At the r²SCAN level, rhombohedral ordered Ga0.5Al0.5O in #166 shows a shear modulus of 133 GPa and a Young's modulus of 320 GPa.

At the r2SCAN+U+rVV10 level, Cu2Sc2O5 in Pna21 shows a shear modulus of 69 GPa and a Young's modulus of 181 GPa.